compound	system	theory	remark	threshold defect concentration (lowering the lattice thermal conductivity at 300 K by 10%) [cm⁻³]	threshold defect concentration (lowering the lattice thermal conductivity at 300 K by 50%) [cm⁻³]
3C-SiC	palladium incorporated on the carbon sublattice, defects of charge +2, ignoring scattering from mobile carriers	HSE06 (partly with r2SCAN force constants) + T-matrix and Boltzmann transport	the same calculation in r2SCAN missed its lab check on dopants that give free carriers; the defect's scattering is probably a little low; may not be converged in the phonon mesh; from a small supercell, whose images affect the defect strongly	4e+18	5.3e+19